First-principles data

Task: estimate the RPBE//r2SCAN+rVV10 result for the reaction SiH4(g) → SiH3* + H* (dissociative adsorption) at the two atoms of one dimer (bare Si and bare Si) on bare Si(001)-2×1 in a supercell containing four dimers (in-plane supercell area 1.18 nm²) (remark: not checked against measurements).
Answer: adsorption energy before reaction (negative if bound) 0.01 eV and reaction energy (from the separated reactants to the product) -1.66 eV

Q: What does HSE06-D3(BJ)//r2SCAN+rVV10 give for the reaction O-WCl4* + GeH4 → O-WHCl3* + GeH3Cl (ligand swap with a co-reactant; following O-H* + WCl5 → O-WCl4* + HCl; the grafted W is bonded to one O and one OH of the surface) on α-cristobalite SiO2(101) with 4.9 single silanols per nm² (1.63 nm² cell) (remark: not checked against measurements)?
A: The adsorption energy before reaction (negative if bound) is -0.45 eV, the reaction energy (from the separated reactants to the separated products) is 0.28 eV, the reaction energy (from the separated reactants to the adsorbed products, before desorption) is -0.10 eV and the desorption energy of the gaseous product is 0.38 eV.